Relaxed structures from a DFT study of these cases:
- solid V(C12H18N)2 (C12H18N has SMILES c1c[cH-]c(CCN2CCCCC2)c1); molecular crystal
- gaseous V(C12H18N)2 (C12H18N has SMILES c1c[cH-]c(CCN2CCCCC2)c1)

They can include metastable forms, forms that only their symmetry keeps from distorting, and reference structures, such as a clean host or a free molecule. Many lattices were held, and may come from another functional.

The crystal (V(C12H18N)2, net moment 6 μB), relaxed in rev-vdW-DF2 with the lattice free:
{"group": "P2_1/c", "cell": {"a": 5.895, "b": 11.498, "c": 15.558, "beta": 98.61}, "sites": [["C", "4e", 0.0127, 0.696, 0.52], ["C", "4e", 0.0334, 0.6153, 0.3844], ["C", "4e", 0.079, 0.2438, 0.4066], ["C", "4e", 0.1144, 0.1716, 0.0638], ["C", "4e", 0.1356, 0.1152, 0.426], ["C", "4e", 0.2254, 0.5695, 0.865], ["C", "4e", 0.2405, 0.6536, 0.5195], ["C", "4e", 0.2533, 0.6036, 0.4362], ["C", "4e", 0.3113, 0.6299, 0.7887], ["C", "4e", 0.4326, 0.5407, 0.2229], ["C", "4e", 0.4436, 0.0919, 0.7181], ["C", "4e", 0.4674, 0.0964, 0.3521], ["H", "4e", 0.0151, 0.0869, 0.1829], ["H", "4e", 0.0237, 0.5692, 0.0651], ["H", "4e", 0.0459, 0.749, 0.1534], ["H", "4e", 0.0475, 0.5957, 0.8691], ["H", "4e", 0.1969, 0.6061, 0.7283], ["H", "4e", 0.2347, 0.2106, 0.8933], ["H", "4e", 0.254, 0.5706, 0.2213], ["H", "4e", 0.2542, 0.1078, 0.4889], ["H", "4e", 0.2946, 0.1929, 0.0842], ["H", "4e", 0.3001, 0.7249, 0.797], ["H", "4e", 0.3273, 0.1227, 0.66], ["H", "4e", 0.3322, 0.5979, 0.927], ["H", "4e", 0.3794, 0.657, 0.5742], ["H", "4e", 0.3814, 0.1318, 0.7748], ["H", "4e", 0.404, 0.5624, 0.4167], ["H", "4e", 0.4206, 0.5758, 0.085], ["H", "4e", 0.468, 0.0709, 0.2152], ["H", "4e", 0.4682, 0.1916, 0.3448], ["N", "4e", 0.2318, 0.0575, 0.3556], ["V", "2a", 0, 0, 0]]}

A free molecule (24 C, 36 H, 2 N and 1 V atoms, net moment 3 μB), relaxed in rev-vdW-DF2:
63
pbc="F F F"
H -2.235 4.252 -2.97
H -2.397 4.005 -4.73
H -5.232 1.693 -4.331
H -4.197 2.489 -5.55
H 2.235 -4.252 2.97
H 2.397 -4.005 4.73
H 5.232 -1.693 4.331
H 4.197 -2.489 5.55
H -2.133 1.607 -4.16
H -3.49 0.819 -3.32
H 2.133 -1.607 4.16
H 3.49 -0.819 3.32
H -3.296 6.216 -4.075
H -4.373 5.467 -2.874
H -6.275 3.851 -3.734
H -6.417 3.573 -5.485
H 3.296 -6.216 4.075
H 4.373 -5.467 2.874
H 6.275 -3.851 3.734
H 6.417 -3.573 5.485
H -4.492 5.075 -5.922
H -5.68 5.95 -4.938
H 4.492 -5.075 5.922
H 5.68 -5.95 4.938
H -1.386 2.606 -1.966
H -2.803 1.898 -1.167
H 1.386 -2.606 1.966
H 2.803 -1.898 1.167
H -0.837 -2.73 -0.868
H 1.291 -1.64 -2.135
H 0.837 2.73 0.868
H -1.291 1.64 2.135
H -2.772 -0.84 -0.715
H 0.665 0.921 -2.76
H 2.772 0.84 0.715
H -0.665 -0.921 2.76
N -3.724 2.877 -3.506
N 3.724 -2.877 3.506
C -2.972 4.103 -3.773
C -4.706 2.633 -4.563
C 2.972 -4.103 3.773
C 4.706 -2.633 4.563
C -2.855 1.721 -3.314
C 2.855 -1.721 3.314
C -3.896 5.316 -3.858
C -5.701 3.786 -4.675
C 3.896 -5.316 3.858
C 5.701 -3.786 4.675
C -4.971 5.107 -4.925
C 4.971 -5.107 4.925
C -2.079 1.749 -1.986
C 2.079 -1.749 1.986
C -0.773 -1.715 -1.255
C 0.348 -1.141 -1.921
C 0.773 1.715 1.255
C -0.348 1.141 1.921
C -1.791 -0.719 -1.174
C 0.018 0.208 -2.249
C 1.791 0.719 1.174
C -0.018 -0.208 2.249
C -1.307 0.478 -1.786
C 1.307 -0.478 1.786
V 0 0 0

A free molecule (24 C, 36 H, 2 N and 1 V atoms, net moment 3 μB), relaxed in rev-vdW-DF2:
63
pbc="F F F"
H -0.691 -3.605 -0.759
H 0.379 -4.385 0.439
H 0.693 -1.275 2.407
H 1.205 -2.986 2.361
H -2.038 0.626 -1.841
H -3.359 1.604 -1.146
H -1.138 3.024 1.451
H -2.816 3.05 0.839
H 1.964 -2.503 -0.089
H 1.454 -0.865 0.392
H -0.698 2.38 -2.125
H -1.862 3.561 -1.46
H -1.967 -5.093 0.786
H -2.507 -3.402 0.889
H -1.636 -1.93 2.899
H -0.539 -2.679 4.081
H -3.629 -0.761 -0.491
H -1.974 -0.819 0.171
H -1.383 0.692 2.214
H -2.655 1.716 2.922
H -0.612 -4.83 2.847
H -2.275 -4.32 3.193
H -4.29 0.907 1.233
H -3.568 -0.495 2.044
H 0.518 -2.391 -2.097
H -0.285 -0.933 -1.485
H -0.174 4.382 0.142
H 0.361 4.49 -1.528
H 4.72 0.486 -3.216
H 2.669 1.764 -4.435
H 3.476 0.955 1.291
H 4.795 2.762 -0.233
H 3.679 -1.348 -1.531
H 0.359 0.703 -3.498
H 0.814 1.406 0.997
H 2.948 4.335 -1.437
N 0.004 -2.309 0.732
N -1.437 1.852 -0.261
C -0.445 -3.636 0.313
C 0.351 -2.292 2.152
C -2.45 1.001 -0.888
C -1.924 2.393 1.007
C 1.099 -1.794 -0.084
C -1.006 2.889 -1.195
C -1.667 -4.084 1.113
C -0.841 -2.687 3.021
C -2.85 -0.164 0.014
C -2.294 1.273 1.979
C -1.373 -4.062 2.614
C -3.345 0.347 1.367
C 0.683 -1.461 -1.521
C 0.155 3.769 -0.718
C 3.661 0.293 -3.06
C 2.582 0.967 -3.699
C 3.02 1.735 0.683
C 3.715 2.685 -0.121
C 3.108 -0.675 -2.168
C 1.366 0.412 -3.2
C 1.621 1.973 0.537
C 2.742 3.507 -0.76
C 1.682 -0.608 -2.251
C 1.439 3.075 -0.358
V 2.469 1.377 -1.474
